Q: What does r2SCAN give for the (121) surface of Ga15SbTe8Se32 [I-4]?
A: The specific surface energy is 0.26 J m⁻².

Q: What does r2SCAN give for LaInO(102) [P4/nmm, #129]?
A: The work function is 2.79 eV.

Task: estimate the G0W0 from r2SCAN (with r2SCAN's spin-orbit coupling added) result for Mg<sub>5</sub>TeSe<sub>4</sub> [I-4m2, #119].
Answer: calculated G0W0+SOC direct band gap 3.66 eV and calculated energy of the minimum direct gap above E<sub>g</sub> in G₀W₀ with SO coupling 0.00 eV

Q: What does the study of adsorption in HSE06 (starting from r2SCAN's structures) give for Ta<sub>2</sub>Sn(110) [I4/mmm, #139]?
A: The O adsorption energy (HSE06) is -1.75 eV.

Q: What does r2SCAN give for Heusler Ni<sub>2</sub>VAl?
A: The G is 64 GPa and the modulus of elasticity is 175 GPa.

As measured, Bi2SnTe4 (R-3m) has a density of 7.49 g/cm³ (trigonal, calculated from lattice parameters).
Q: What does r2SCAN+rVV10 give for Bi<sub>2</sub>SnTe<sub>4</sub> [R-3m, #166]?
A: The density is 7.29 g/cm^3, the energy relative to competing phases is 0 meV per atom and the cohesive energy (E<sub>coh</sub>) is 2.93 eV atom⁻¹.

Task: estimate the r2SCAN+rVV10 result for InGaSnTe [Cc].
Answer: volume per atom 32.5 A^3/atom

Q: What does RPBE give for the (001) surface of HfPd12Pb3 [P4/mmm]?
A: The DFT-RPBE adsorption energy E<sub>ads</sub> of H is -0.27 eV, the DFT-RPBE adsorption energy E<sub>ads</sub> of S is -1.47 eV and the ΔE_H* − ΔE_S* (RPBE) is 1.20 eV.

Q: What does r2SCAN give for Ti<sub>4</sub>ZnGa<sub>3</sub> [Fmmm, #69]?
A: The ΔE_F* (r2SCAN) is -1.802 eV.

Q: What does r2SCAN+U give for NaLi23Mn4Cl32 [C2/m]?
A: The formation energy per atom is -1.97 eV atom⁻¹.

Task: estimate the the study of a defect (r2SCAN, against HSE06's band edges) result for a Na<sub>i</sub> center in PbZrO<sub>3</sub> [Pbam, #55].
Answer: formation energy of the defect with the Fermi level at mid-gap, under growth conditions that favour it 1.56 eV and interstitial formation energy at mid-gap (elemental reference) 0.00 eV

Q: What does PBEsol give for chromium dissolved at low concentration in β-V<sub>2</sub>N?
A: The V-site substitutional solution enthalpy of Cr is 0.27 eV, the heat of solution of chromium on the vanadium sublattice at the solubility limit is 0.27 eV and the misfit volume of substitutional chromium on the vanadium sublattice is -1.3 Å^3.

Q: What does r2SCAN give for HfBe<sub>8</sub>Sn<sub>7</sub>As<sub>16</sub>(114) [I-4, #82]?
A: The specific surface energy is 0.88 J m⁻².

Task: estimate the r2SCAN result for La<sub>3</sub>Nb<sub>2</sub>N<sub>6</sub> [I4/mmm, #139].
Answer: G 83 GPa and modulus of elasticity 213 GPa

Task: estimate the r2SCAN+rVV10 result for LiSbSe<sub>2</sub> [I4<sub>1</sub>/amd, #141].
Answer: formation energy per atom -0.71 eV atom⁻¹

Task: estimate the r2SCAN result for C15 Laves phase CeIr<sub>2</sub>(211).
Answer: specific surface energy 1.90 J m⁻²